DFT results

* Al4GeSe3S (P1): r2SCAN+rVV10 net magnetic moment μ 0.0 μB/atom
* In₇As₅S₃ (No. 8): r2SCAN+rVV10 crystallographic density Dx 5.09 g/cc, energy relative to the most stable decomposition products 46 meV/atom, E_coh per atom 3.32 eV per atom
* VHgAg₃O₄ (No. 1), carriers: holes: HSE06 with spin-orbit coupling where it matters, averaged at 300 K, over all directions HSE06 mean hole effective mass mh* 0.75 m_0
* SnBe₂GeP₄ (No. 115), temperature: 300: Boltzmann equation in r2SCAN orientationally averaged κ_lat at room temperature from r2SCAN 48.5 W/(m·K), 300 K lattice thermal conductivity (LTC) in the lowest-κ direction from r2SCAN Boltzmann transport calculations 27.64 W/(m·K), anisotropy factor κ_lat(max)/κ_lat(min) at room temperature from the BTE with the r2SCAN meta-GGA 2.13, mean relative phonon linewidth at room temperature (BTE, r2SCAN) 0.31 %, wave-like tunneling fraction of the lattice thermal conductivity at room temperature from the Boltzmann transport equation with r2SCAN 0.18 %